DFT results

With BLYP, we obtain for oxygen-site fluorine (FO) (site 3 of 3) in Sc$_6$O$_5$ (scandium oxide) (C2/m, no. 12) (on 1 of 15 sublattice sites) a DOS within ~0.4 eV of E$_F$ of 0.502 states/eV per atom.
Calculations on a (110) slab of Co-Cu-In-Bi compound CoCuInBi (Pmc2$_1$, no. 26) (slab thickness = 6.4 Å) with PBEsol yield a DOS within ~0.2 eV of E$_F$ of 0.819 states/eV per atom, a spin polarization near E$_F$ of -45.99 % and a largest atomic spin magnetic moment of 1.162 μ_B.
Calculations on a (101) slab of Ir$_2$AuSi$_2$ (iridium gold silicide) (I4/mmm, no. 139) (slab thickness = 10.4 Å) with HISS+SOC (remark: doubtful: it includes the strain energy of another functional's geometry) yield a surface energy σ of 2.26 J m⁻².
With r2SCAN, we obtain for the Co-Pd-Ni compound Co$_2$PdNi (I$\bar{4}$m2, no. 119) a DOS within ~0.4 eV of E$_F$ of 0.814 states/eV per atom, a spin polarization near E$_F$ of -68.76 % and a largest atomic spin magnetic moment of 2.085 μ_B.
Calculations on a neutral Pb-on-S antisite (next to 6 Pb) in BaPb2S3 (P-3m1) (24-atom cell) with r2SCAN yield an average outward relaxation of the first-neighbor shell around the defect of 0.108 Å and a displacement d$_{max}$ of the most displaced host atom of 0.115 Å.
Calculations on Cs2BrClF2 (I4mm) with DD-r²SCANH yield a theoretical maximum gap around the Fermi energy of 6.406 eV and a theoretical energy gap between occupied and unoccupied states of 6.406 eV.
With PBEsol, we obtain for BaCaCdAsBi (Cmc2$_1$, no. 36) a formation energy of -0.87 eV per atom.
With PET-OMAD-S (machine-learned potential), we obtain for Pd$_5$Zn$_2$Si (palladium zinc silicide) (Pbam, no. 55) an incompressibility of 168 GPa.
Calculations on HfZr$_2$O (hafnium zirconium oxide) (C2/c, no. 15) with MACE-MPA-0 (machine-learned potential) yield a transverse acoustic velocity v$_T$ in polycrystalline form of 2.575 km/s and a Debye temperature Θ$_D$ from the average sound velocity of 328.0 K.
With r²SCAN+rVV10, we obtain for tantalum-site tellurium (TeTa) (site 2 of 2) in 6R-TaS$_2$ (R3m, no. 160) (on 1 of 8 sublattice sites) an energy of substitution of 5.18 eV.
With HSE06, we obtain for a (010) slab of BeCdSe$_2$ (beryllium cadmium selenide) (Pmc2$_1$, no. 26) (slab thickness = 13.9 Å) a nearest-neighbor distance averaged over all atoms of 2.343 Å, a film thickness (nucleus to nucleus) of 11.74 Å and a shortest interatomic distance d$_{min}$ of 2.238 Å.
With PBEsol, we obtain for the (110) surface of Si3C2Ge (Pmn21) (8.9 Å film) a work function of 4.43 eV.